DFT results

Calculations on ordered W0.5Mo0.5Pt (Pmm2) with rSCAN (remark: doubtful: it includes the strain energy of another functional's geometry) yield a formation energy of -0.3 eV/atom.

Calculations on Po2 Rb3 Se1 Ta1 Te1 (Cm) with DFT-r2SCAN yield a formation energy of -1.0 eV/atom.

With MACE-MPA-0 (machine-learned potential), we obtain for Ag1 Br6 Cs2 La1 (Fm-3m) a formation energy of -1.8 eV/atom.

With OFR2, we obtain for Nb3W3AlSn (R3) a formation energy of -0.1 eV/atom.

With DFT-PBEsol, we obtain for Ba1 Br1 Ca1 P1 (R-3m) a formation energy of -1.6 eV/atom.

Calculations on P3 S1 Te2 Y6 (C2/m) with DFT-PBEsol yield a formation energy of -1.7 eV/atom.

Calculations on Cd3 Se1 Te2 (Imm2) with DFT (LDA) (remark: doubtful: it includes the strain energy of another functional's geometry) yield a formation energy of -0.4 eV/atom.

Calculations on Hg3 S1 Se1 Te1 (P2_1) with DFT-r2SCAN yield a formation energy of -0.2 eV/atom.